Computed values

Y3Ru2In [#123], substitutional Pb on the In site, 1 of 4 replaced / HSE06 / density of states within about 0.4 eV of the Fermi level 0.399 states/eV per atom
Ti4Mn4VFe3Al4 [P-43m] / MS2 / density of states within about 0.4 eV of the Fermi level 0.693 states/eV per atom / spin polarisation near the Fermi level -67.26 % / largest spin moment on one atom 2.942 μB
TaW3S7Te [#156] / rVV10 / density of states within about 0.4 eV of the Fermi level 0.231 states/eV per atom
RhPtNi2Ge2 [#99], substitutional Al on the Ge site (next to 4 Ni, 4 Pt and 1 Rh), Al doping level: 25% / TPSS / density of states within about 0.4 eV of the Fermi level 0.587 states/eV per atom